Computed values

| Formula | Symmetry | Case | Theory | Specific Sharvin conductance, (111) plane [×10¹⁵ S/m²] |
|---|---|---|---|---|
| orthorhombic IrTa | Pmma | relaxed using the r2SCAN functional, b the shortest axis and a the longest | r2SCAN | 0.955 |